Simulation summary

DFT-r2SCAN predicts that ordered In0.25Ga0.75P0.25Sb0.75 in Pmm2 has a DOS within ~0.2 eV of E_F of 0.017 states/eV per atom. DFT-r2SCAN gives GaLaCaGe in Amm2 a DOS within ~0.2 eV of E_F of 0.401 states/eV per atom, a mean Fermi velocity ⟨v_F⟩ of 3.442 10⁵ m/s, a polycrystalline shear modulus in the Voigt-Reuss-Hill approximation of 35.97 GPa, a Hill Young's modulus E_H of 88.62 GPa, a Poisson's ratio ν_H in the Hill approximation of 0.232 and a speed of sound (longitudinal, polycrystalline) of 4.523 km s⁻¹.